Computed values

Within a collision-limit estimate on ωB97M(2)//PBE0-D3(BJ), the gas-phase reaction Hf(MeCp)(OEt)3 → Hf(MeCp)(OEt)2 + OEt (remark: not checked against measurements) is found to have a log10 of the upper limit to the high-pressure-limit rate constant (s⁻¹) at 200 °C of -31.7, a log10 of the upper limit to the high-pressure-limit rate constant (s⁻¹) at 300 °C of -22.5 and a log10 of the upper limit to the high-pressure-limit rate constant (s⁻¹) at 400 °C of -16.2.